| Crystal | Symmetry | Case | Method | Remark | Substitution energy [eV] |
|---|---|---|---|---|---|
| calciotantite (Ta4CaO11) | - | Hf atom occupying a Ta lattice site (Hf_Ta) (site 2 of 2), sublattice concentration 1/8 | LDA | doubtful: it includes the strain energy of another functional's geometry | 1.20 |
| Zn11Eu | #141 | Ni atom occupying a Zn lattice site (Ni_Zn) (site 1 of 3), sublattice concentration 1/22 | PET-OMat-S (machine-learned potential) | - | -0.08 |
| C54 titanium disilicide | #70 | Pd atom occupying a Si lattice site (Pd_Si), sublattice concentration 1/24 | PET-OMat-S (machine-learned potential) | - | 0.65 |
| Mo3N2 | #166 | P atom occupying a N lattice site (P_N), sublattice concentration 1/14 | LDA | doubtful: it includes the strain energy of another functional's geometry | 2.41 |
| GaHf4GeC2 | #187 | Zr atom occupying a Hf lattice site (Zr_Hf) (site 2 of 2), sublattice concentration 1/16 | r2SCAN | - | 0.00 |
| AuGa5Te8 | C2 | Br substituting for Te (site 2 of 4), 1 in 16 | N12 | doubtful | -0.04 |
| K2TeBr4I2 | #87 | Bi atom occupying a Te lattice site (Bi_Te), sublattice concentration 1/4 | r2SCAN | - | -0.61 |
| Zn2CdMg3S6 | #8 | Na atom occupying a Mg lattice site (Na_Mg) (site 1 of 3), sublattice concentration 1/9 | PBEsol | - | 2.64 |
| GeSb4S7 | #164 | Al atom occupying a Ge lattice site (Al_Ge), sublattice concentration 1/4 | HSE06 | doubtful: it includes the strain energy of another functional's geometry | -1.39 |
| Rh3Ir3Sc2B4 | #10 | Fe atom occupying an Ir lattice site (Fe_Ir) (site 1 of 2), sublattice concentration 1/6 | HSE06 | - | 1.33 |
| V4O3F5 | #44 | Zr atom occupying a vanadium lattice site (Zr_V) (next to 3 F and 3 O), sublattice concentration 1/12 | PBEsol | - | -1.82 |
| La2ScRh4Si3 | C222 | Ag substituting for Rh (site 2 of 3), 1 in 12 | HSE06 | doubtful: it includes the strain energy of another functional's geometry | 2.73 |
| Hf4IrPd | P4/mcc | Au substituting for Pd, 1 in 4 | TM | doubtful: it includes the strain energy of another functional's geometry | 0.32 |
| ZnIrY | #157 | Cu atom occupying a Zn lattice site (Cu_Zn), sublattice concentration 1/9 | PET-OMAD-S (machine-learned potential) | - | 0.61 |
| Nb3S4 | P63/m | P substituting for S (6-fold site), 1 in 16 | PBEsol | - | 0.53 |
| hexagonal magnesium diboride | - | As atom occupying a Mg lattice site (As_Mg), sublattice concentration 1/18 | vdW-DF3-opt1 | doubtful: it includes the strain energy of another functional's geometry | 2.44 |
| Hf3Te2 | I4/mmm | K substituting for Hf (13-fold site), 1 in 15 | mBEEF | doubtful: it includes the strain energy of another functional's geometry | 2.53 |
| GaBNP | #26 | Al atom occupying a B lattice site (Al_B), sublattice concentration 1/8 | HSE06 | doubtful: it includes the strain energy of another functional's geometry | -0.91 |
| chalcopyrite silver gallium telluride | - | Ni atom occupying an Ag lattice site (Ni_Ag), sublattice concentration 1/8 | MACE-MPA-0 (machine-learned potential) | - | 0.62 |
| Ti6Ba2O13 | #12 | La atom occupying a Ti lattice site (La_Ti) (site 3 of 3), sublattice concentration 1/12 | vdW-DF-cx | doubtful: it includes the strain energy of another functional's geometry | 0.52 |
| GaIn6YN8 | #111 | Hg atom occupying an In lattice site (Hg_In) (site 3 of 3), sublattice concentration 1/12 | r2SCAN | - | 3.46 |
| Hg7Se2Te5 | #1 | Sb atom occupying a Hg lattice site (Sb_Hg) (site 5 of 7), sublattice concentration 1/14 | MACE-MPA-0 (machine-learned potential) | - | 0.91 |
| MgIn2Ga9 | P4/mmm | Ge substituting for In, 1 in 8 | PBEsol | doubtful | 0.17 |
| SrCaLa2In4 | R-3m | Sn substituting for In (14-fold site), 1 in 16 | PET-MAD-S 1.6 (machine-learned potential) | - | -0.33 |
| Al5Co2 | #194 | Ni atom occupying a Co lattice site (Ni_Co) (6-fold site), sublattice concentration 1/8 | HSE06 | - | -0.49 |
| GaPd2La | #166 | Al atom occupying a Ga lattice site (Al_Ga), sublattice concentration 1/8 | HSE06 | - | -0.16 |
| Sc8GeAs5 | I-4 | Y substituting for Sc (site 2 of 2), 1 in 16 | HSE06 | - | 0.02 |
| MgTa2Pd9 | P4/mmm | Nb substituting for Ta, 1 in 8 | PET-OMat-S (machine-learned potential) | - | 0.31 |
| AlLuB2O6 | #148 | Zn atom occupying an Al lattice site (Zn_Al), sublattice concentration 1/4 | r²SCAN+D3(BJ) | doubtful: it includes the strain energy of another functional's geometry | 6.56 |
| A15 niobium-germanium | - | Sn atom occupying a Nb lattice site (Sn_Nb), sublattice concentration 1/24 | HSE06 | doubtful: it includes the strain energy of another functional's geometry | 0.06 |
| Au6BaSi8 | #148 | Ga atom occupying a Si lattice site (Ga_Si) (6-fold site), sublattice concentration 1/16 | optB88-vdW | doubtful: it includes the strain energy of another functional's geometry | -0.01 |
| ditantalum nitride | #162 | Cd atom occupying a Ta lattice site (Cd_Ta), sublattice concentration 1/18 | PET-MAD-S 1.6 (machine-learned potential) | - | 3.08 |